DFT results

compound, case, theory, remark, "E_HOMO − E_HOMO(polar Pca2_1 film), anion-aligned [eV]", "conduction-band-minimum shift from the polar Pca21 film's value, anion-aligned [eV]"
"vacancy-compensated Ba-doped Hf0.5Zr0.5O2 in the antipolar Pbca structure, 3.12% Ba on cation sites, 1.56% V_O on O sites", "in-plane cell vectors of the polar phase's (111) plane scaled by -2% biaxial strain, own orientation of lowest energy, one special quasi-random Zr16Hf15BaO63 cell", HSE06 on r2SCAN+rVV10 geometries, not checked against measurements, -0.07, 0.05
Ba-substituted m-phase ZrO2 (P21/c) with a Ba cation fraction of 6.25% and a compensating O-vacancy fraction of 3.12%, "in-plane cell vectors of the polar phase's (111) plane scaled by -2% biaxial strain, own orientation of lowest energy, one special quasi-random Zr30Ba2O62 cell", HSE06 on r2SCAN+rVV10 geometries, not checked against measurements, 0.00, -0.04
Sc-doped polar orthorhombic Hf0.5Zr0.5O2 (Pca2₁) with Sc on 12.5% of cation sites and charge-compensating vacancies on 3.12% of O sites, "in-plane cell vectors of the polar phase's (001) plane scaled by -2% biaxial strain, own orientation of lowest energy, one special quasi-random Hf14Zr14Sc4O62 cell", HSE06 on r2SCAN+rVV10 geometries, not checked against measurements; the polar phase is strongly distorted, -0.12, -0.19
Sn-doped polar orthorhombic ZrO2 (Pca2₁) with Sn on 6.25% of cation sites, "in-plane cell vectors of the polar phase's (111) plane scaled by -2% biaxial strain, own orientation of lowest energy, one special quasi-random Zr30Sn2O64 cell", HSE06 on r2SCAN+rVV10 geometries, not checked against measurements, 0.00, 0.00